[r2SCAN meta-GGA] Ta2VO6 in P42/mnm, Cl incorporated on the O sublattice (Cl_O) (site 2 of 2), 1-in-24 replacement (remark: not the ground state): total magnetic moment per cell = 11 μ_B, maximum spin magnetic moment on a single atom = 2.222 μ_B
[PBEsol+SOC] Sc3Al3N2O6 in C2/m, neutral vacant Sc site (VSc) (6-fold site), supercell of 28 atoms (remark: doubtful: the moment doesn't fit the electron count, so bands are partly filled on this k-mesh): total magnetic moment per cell = 2.094 μ_B, maximum spin magnetic moment on a single atom = 0.514 μ_B, largest orbital moment magnitude on any atom = 0.000 μ_B
[r2SCAN meta-GGA] MgSnN2 in I-42d, Ga substituting for Sn, 1 in 8 (remark: doubtful): total magnetic moment per cell = 0.414 μ_B, maximum spin magnetic moment on a single atom = 0.066 μ_B
[DFT (PBEsol)] alpha-PbO2 in Pbcn, Li incorporated on the Pb sublattice (LiPb), 1-in-8 replacement: total magnetic moment per cell = 3.031 μ_B, maximum spin magnetic moment on a single atom = 0.482 μ_B
[r2SCAN meta-GGA] Ba3FeO4 in R-3c, Cu substituting for Fe, 1 in 4: total magnetic moment per cell = 13 μ_B, maximum spin magnetic moment on a single atom = 3.223 μ_B
[r2SCAN meta-GGA] ScAl4N5 in Cm, C incorporated on the N sublattice (CN) (site 4 of 5), 1-in-15 replacement: total magnetic moment per cell = 1 μ_B, maximum spin magnetic moment on a single atom = 0.505 μ_B
[r2SCAN meta-GGA] haydeeite (MgH6Cu3O6Cl2), neutral Li interstitial (Li_i), supercell of 36 atoms: total magnetic moment per cell = 5 μ_B, maximum spin magnetic moment on a single atom = 0.683 μ_B
[DFT-LDA] Pt3Se4Te2, V substituting for Pt (next to 3 Se and 3 Te) in a sheet, 1 in 9: total magnetic moment per cell = 1 μ_B, maximum spin magnetic moment on a single atom = 1.313 μ_B
[DFT-LDA] zinc-blende GaN, neutral vacant Ga site (VGa), supercell of 32 atoms: total magnetic moment per cell = 2.999 μ_B, maximum spin magnetic moment on a single atom = 0.225 μ_B
[AM05] palmierite-type Ba3Nb2O8, Ge incorporated on the Nb sublattice (GeNb), 1-in-4 replacement: total magnetic moment per cell = 1 μ_B, maximum spin magnetic moment on a single atom = 0.307 μ_B
[DFT (PBEsol)] delafossite AgAlO2 in R-3m, Mo substituting for Al, 1 in 7: total magnetic moment per cell = 2.969 μ_B
[r2SCAN meta-GGA] MnAl in Pm-3m, As incorporated on the Al sublattice (AsAl), 1-in-16 replacement (remark: doubtful): total magnetic moment per cell = 51.6 μ_B